First-principles data

An O atom (bonded to 1 Ga and 3 Zn; 3.22 Å from the defect) at interstitial H (charge -1; as a hydroxyl; nearest metals Zn at 2.3 Å, Zn at 2.5 Å, Zn at 2.5 Å, Zn at 2.6 Å and Ga at 2.9 Å) in amorphous In-Ga-Zn oxide (In:Ga:Zn = 1:1:4) was studied in HSE06 on r²SCAN geometries (remark: such values missed their lab check; a learned potential made the glass; it may ionize in a larger cell; metals trap two of the electrons, and in HSE06 such forms are almost never as stable as charge +1; includes a lasting rearrangement of the glass), where its quadrupole coupling C_Q of ¹⁷O equals -1.91 MHz.